Simulation summary

Within r2SCAN+rVV10, NeCs2PdI6 (space group Fm-3m, #225) is found to have a V/N of 38.9 A^3/atom. Within r2SCAN, SrCo2PtO6 (space group Cmmm) is found to have a magnetic moment of 0.17 Bohr magnetons per atom. Within r2SCAN, ThAgHg (space group P63/mmc, #194) is found to have a ΔEf of -0.28 eV per atom. Within r2SCAN, Ag4P2S7 (space group C2/c, #15) is found to have a me* of 0.39 m₀. Within r2SCAN, Lu2CBr2 (space group R-3m, #166) is found to have a me* of 0.50 m₀. Within r2SCAN, rubidium niobate (space group R3m, #160) is found to have an optical dielectric constant calculated with r2SCAN of 4.68. Within DD-r2SCANH with spin-orbit coupling, 2H-YCuO2 is found to have a bandgap difference (lowest direct − fundamental, DD-r2SCANH) of 0.11 eV. CaPb3Te4 (space group Pm-3m) was studied in PET-OMAD, where its MLIP-predicted thermal pressure coefficient αK_T at room temperature equals 2.15 MPa/K. potassium calcium triiodide (space group R3c, #161) (carriers: both) was studied in HSE06 with spin-orbit coupling where it matters, where its me* equals 0.33 m₀. Within r2SCAN, for the best-conducting or the mean polarisation, AuGa4 (space group Im-3m, #229) is found to have an energy ħω_pl of the lowest plasma resonance (highest-conductivity or mean polarisation) of 12.73 eV. SrTl2In (space group P4/mmm, #123) was studied in r2SCAN, where its V/N equals 29.6 A^3/atom. Cs2ScGaI6 (space group R-3, #148) was studied in r2SCAN+rVV10, where its magnetic moment equals 0.00 Bohr magnetons per atom.